DFT results

tetragonal In(101)/tetragonal SnF4(001) interface
functional: r2SCAN+rVV10
shortest nearest-neighbor distance across the interface: 2.37 Å
interface dipole: -3.07 eV

orthorhombic Ag2BaSnS4(001)/cubic PbSe(100) stack
functional: r2SCAN+rVV10 with HSE06 band edges
valence-band edge of Ag2BaSnS4 above that of PbSe: -0.45 eV

P-421c Pd4S(001) on Fddd RuAl2(101)
functional: r2SCAN+rVV10
remark: this method failed a lab check: work of separation
work of interfacial separation: 4.12 J m⁻²

hexagonal BeO(10-10)/cubic Si(100) stack
functional: r2SCAN+rVV10 with HSE06 band edges
remark: this method missed its lab check
valence-band edge of BeO above that of Si: -4.74 eV

Y5Si3/Si(001) stack, with O segregation
functional: DFT (r2SCAN)
γ_int: -0.91 J m⁻²

tetragonal Ca4Bi2O(001)/orthorhombic Ca2Ge(100) interface
functional: r2SCAN+rVV10
work of interfacial separation: 1.03 J m⁻²
shortest nearest-neighbor distance across the interface: 3.00 Å
interface dipole: 1.59 eV

cubic Co2FeAl(110)/rhombohedral Ba3As2O8(01-12) interface
functional: r2SCAN+rVV10
remark: this method failed a lab check: work of separation
work of interfacial separation: 0.59 J m⁻²

Bi/In2AsP(110) stack
functional: DFT (r2SCAN)
γ_int: 0.57 J m⁻²

TaN-terminated ε-TaN-structured TaN(11−21)/Na(110) interface
functional: r2SCAN+rVV10
work of separation (WoS): 1.12 J m⁻²
W_adh (upper limit 2 × metal surface energy): 0.53 J m⁻²
Young's contact angle: 0 °
equilibrium interfacial distance d0: 2.15 Å

cubic Ca(100)/cubic MgRh2O4(100) interface
functional: r2SCAN+rVV10
remark: this method failed a lab check: work of separation
work of interfacial separation: 6.10 J m⁻²

Ta/ZnO(000-1) stack
functional: DFT (r2SCAN)
γ_int: -2.69 J m⁻²

monoclinic Cu6Sn5(001)/orthorhombic Ni2Ge(100) interface
functional: r2SCAN+rVV10
work of interfacial separation: 2.36 J m⁻²
shortest nearest-neighbor distance across the interface: 2.38 Å
contact potential across the interface: -0.35 eV

amorphous BeO/GaAs interface
functional: dielectric-dependent PBE0
remark: a learned potential made the glass; this method failed its lab check
theoretical insulator band gap: 8.335 eV

amorphous La0.8Zr0.2O1.16N0.29/4H-SiC interface
functional: dielectric-dependent PBE0
remark: a learned potential made the glass
theoretical insulator band gap: 3.553 eV

P in place of Si at the interface of NiSi2(110) on Si(110), 1.59×10¹⁴ per cm²
functional: DFT (r2SCAN)
remark: a nearly equal site gives another shift; an idealized interface; this method failed its lab check
Schottky barrier height for electrons: 0.06 eV
hole barrier height: 0.72 eV

TiO2(100) (P42/mnm) (distorted by relaxation)/cubic TiC(100) interface
functional: r2SCAN+rVV10
remark: carriers leaked into the film; an idealized interface; this method failed its lab check
frozen-ion A/C of the interface: 1.1 m²/F
extra SiO₂-equivalent thickness with electronic screening only: 0.4 Å

In0.5625Ga0.4375As/Al0.9375Ga0.0625As0.5625Sb0.4375 on InP(001)
functional: HSE06+SOC
conduction-band edge of Al0.9375Ga0.0625As0.5625Sb0.4375 above that of In0.5625Ga0.4375As: 0.874 eV
valence-band edge of In0.5625Ga0.4375As above that of Al0.9375Ga0.0625As0.5625Sb0.4375: 0.073 eV
theoretical band gap Eg of In0.5625Ga0.4375As: 0.601 eV
theoretical band gap Eg of Al0.9375Ga0.0625As0.5625Sb0.4375: 1.548 eV

orthorhombic Ni2Si(100)/monoclinic YNbO4(010) interface
functional: r2SCAN+rVV10
shortest nearest-neighbor distance across the interface: 1.88 Å
interface dipole: 0.42 eV

GaSb/InP0.5Sb0.5 on a (001) GaSb substrate
functional: HSE06+SOC
conduction-band edge of InP0.5Sb0.5 above that of GaSb: -0.379 eV
valence-band edge of GaSb above that of InP0.5Sb0.5: 0.273 eV
theoretical band gap Eg of GaSb: 0.589 eV
theoretical band gap Eg of InP0.5Sb0.5: 0.483 eV

ZrCo/3C-SiC(110) stack
functional: r2SCAN with HSE06 band edges
remark: this method failed its lab check
n-type Schottky barrier height: 0.17 eV
p-type Schottky barrier height: 2.06 eV

cubic TiC(100) contact to tetragonal AgInS2(101)
functional: r2SCAN+rVV10 with HSE06 band edges
remark: this method failed a lab check: a barrier's change between two metals on one substrate
n-type Schottky barrier height: 0.55 eV
p-type Schottky barrier height: 0.90 eV

amorphous LuNbO4/4H-SiC interface
functional: r2SCAN with hybrid band edges
remark: a learned potential made the glass
valence band discontinuity (barrier for holes): 2.407 eV

amorphous SiO0.8N0.8/InP interface
functional: dielectric-dependent PBE0
remark: a learned potential made the glass; this method failed its lab check
theoretical insulator band gap: 6.428 eV

cubic V(110)/tetragonal CuPN2(110) interface
functional: r2SCAN+rVV10
remark: this method failed a lab check: work of separation
work of interfacial separation: 4.21 J m⁻²